DFT results

## Na2TcF6 (P-3m1)
vdW-DF3-opt2 results
remark: doubtful: the average over energy may be far from the value at the Fermi level itself, and can even change the other way
density of states within about 0.2 eV of the Fermi level: 1.577 states/eV per atom

## Pd5Mn2Sb (I4/mmm)
OFR2 results
remark: not the ground state
net magnetic moment: 1.09 μB per atom

## BaMg2LaFe (P4/mmm)
DFT-r2SCAN results
density of states within about 0.2 eV of the Fermi level: 0.853 states/eV per atom

## BaCu2Ge (P63/mmc)
DFT-r2SCAN results
volume: 22.0 Å³ per atom